First-principles data

* Ba2As (space group R-3m): r2SCAN+rVV10 (remark: the magnetic order is undecided) net magnetic moment μ 0.30 Bohr magnetons per atom
* LaAl(CN2)3 (space group R3c): r2SCAN meta-GGA bulk modulus 70 GPa
* normal spinel Mg2TiO4 (space group Fd-3m): r2SCAN, at 300 K with vibrations r2SCAN volume at 300 K including vibrational effects 10.63 Å^3/atom
* Hf3AlN (space group Cmcm), neutral missing nitrogen atom, N-rich: r2SCAN meta-GGA formation energy E_f 4.65 eV
* Ca2ZnTiO5 (space group Ima2): r2SCAN meta-GGA formation enthalpy -2.96 eV atom⁻¹
* Pd7BiAs2 (space group I4/mmm): r2SCAN meta-GGA average volume per atom 17.0 Å^3/atom
* NbOCl2 (space group C2): r2SCAN+D4 G 22 GPa, Young's modulus (Y) 53 GPa
* Ta3Ru8Al3Sn2 (space group P4/mmm): r2SCAN+rVV10 crystal density 11.73 g cm⁻³, signed distance to the hull of all other phases (positive above) 12 meV/atom, energy of cohesion 6.69 eV atom⁻¹, D(EF) 0.02 per eV per atom
* AcN2 (space group C2/c): r2SCAN meta-GGA formation enthalpy -0.94 eV atom⁻¹
* Mg3Pd6Ga2Sb (space group I4/mmm): DFT (PBEsol) net magnetic moment μ 0.00 Bohr magnetons per atom
* ZrSiS (space group P4/nmm): r2SCAN meta-GGA net magnetic moment μ 0.00 Bohr magnetons per atom
* Ca2Cu6FePt7O24 (space group P-1): r2SCAN+U formation enthalpy -1.07 eV atom⁻¹
* Ge3TeSe2 (space group P3m1): r2SCAN+D4 energy barrier for interlayer sliding 15.25 meV Å⁻²
* CaRe2O8 (space group P-3m1): r2SCAN+rVV10 average volume per atom 15.4 Å^3/atom
* K8Na2In2OS7 (space group P1): r2SCAN+rVV10 bulk modulus 24 GPa
* MgPd3Te4 (space group P-3m1): DFT (PBEsol) crystal density 8.03 g cm⁻³, signed distance to the hull of all other phases (positive above) 53 meV/atom, D(EF) 0.50 per eV per atom
* Zn4GaAl5S12 (space group P1), (10-1) surface plane: r2SCAN meta-GGA surface energy per unit area 0.55 J/m^2
* Li5Mg2N3 (space group R3m): r2SCAN meta-GGA crystal density 1.97 g cm⁻³, energy of cohesion 3.10 eV atom⁻¹
* Bi4UNb10TcO36 (space group P-1): r2SCAN meta-GGA crystal density 6.51 g cm⁻³, signed distance to the hull of all other phases (positive above) 16 meV/atom, energy of cohesion 6.16 eV atom⁻¹
* Ga2Te2S (space group Cc), (010) surface: r2SCAN+rVV10 valence band maximum below the vacuum level 5.58 eV
* Ge2TeSe (space group P6_3mc), (0001) surface plane: r2SCAN+rVV10 surface energy per unit area 0.16 J/m^2
* Th2SnO5 (space group P-3m1): r2SCAN meta-GGA average volume per atom 15.7 Å^3/atom
* Ba4PbSb2 (space group I-42d): r2SCAN meta-GGA highest magnetic moment on any atom 0.68 μ_B, net magnetization 0.00 T, modulus of the electron spin polarization P(EF) 0.00 %, energy by which FM order is favored over the best competing order -17 meV per magnetic atom
* BaSnSeS (space group P21/c), (110) surface: r2SCAN+rVV10 surface energy per unit area 0.40 J/m^2
* ThCu2Zn3 (space group P6/mmm): r2SCAN meta-GGA formation enthalpy -0.31 eV atom⁻¹
* Ba4Fe4MoO4(SO4)7 (space group P1): r2SCAN+U (remark: the magnetic order is undecided) net magnetic moment μ 0.00 Bohr magnetons per atom
* BaGa2Te4 (space group P422): DD-r2SCANH with spin-orbit coupling DD-r²SCANH direct–fundamental gap difference Eg,dir − Eg 0.00 eV
* BaTi8Sn7O24 (space group R3): r2SCAN meta-GGA crystal density 4.53 g cm⁻³, signed distance to the hull of all other phases (positive above) 32 meV/atom, energy of cohesion 5.90 eV atom⁻¹
* ZnH2 (space group I-42d): r2SCAN meta-GGA average volume per atom 12.0 Å^3/atom
* 2H-VS2: r2SCAN+rVV10 average volume per atom 17.6 Å^3/atom
* Mg2Hf3O8 (space group P4332): evGW0 calculated band gap Eg 7.68 eV
* BaNi5Ga3 (space group P4/mmm): r2SCAN meta-GGA average volume per atom 15.8 Å^3/atom